CoNi3H (space group Pm-3m), double counting: fixed, kelvin: 600 by PBEsol+DMFT at 600 K with a fixed double counting, paramagnetic => band gap of the paramagnetic state from DMFT 0.0 eV, max. long-lived local moment mz (DMFT, PM phase) 1.6 μB, maximum instantaneous local moment along a single axis (DMFT) 1.86 μB
B6CrNb2 (space group P6/mmm, hexagonal), double counting: fixed, kelvin: 600 by PBEsol+DMFT at 600 K with a fixed double counting, paramagnetic => band gap of the paramagnetic state from DMFT 0.0 eV, local magnetic moment at long times in dynamical mean-field theory 1.7 μB, instantaneous local moment from dynamical mean-field theory 2.47 μB